Calculated properties

According to PBEsol, the trigonal Al2BP2As (11-20) surface (#156) (9.2 Å thick film) has an EA of 4.68 eV.
According to PBEsol, neutral Vac_Te (6-fold site) in a sheet of ScTe3 (scandium telluride) (32-atom host supercell) has an electronic density of states near the Fermi level (within about 0.4 eV) of 0.291 states/eV per atom.
According to LDA (VWN), cubic ScZr3O (scandium zirconium oxide) (#221) has an electronic density of states near the Fermi level (within about 0.4 eV) of 1.012 states/eV per atom.
At the MS-B86bl level, tetragonal V-Pd-Au compound VPd2Au2 (#139) shows an electronic density of states near the Fermi level (within about 0.2 eV) of 0.854 states/eV per atom.
According to r2SCAN+SOC, monoclinic Au-Cu-Zn compound Au4Cu2Zn3 (#12) (remark: doubtful: it includes the strain energy of another functional's geometry) has an E_form of -0.16 eV per atom.
At the r²SCAN level, Si substituting for Al (5-fold site) in Y3Ag3Al8 (C2/m) (1 in 16) shows an electronic density of states near the Fermi level (within about 0.4 eV) of 0.356 states/eV per atom.
According to PBEsol, Mg2Cd2TeS3 (Cm) (remark: doubtful) has a directionally averaged hole effective mass (harmonic mean) of 0.405 mₑ.
At the BEEF-vdW level, the (11-20) surface of Ba2RhNi (R3m) (8.5 Å film) (remark: doubtful) shows a WF of 2.66 eV.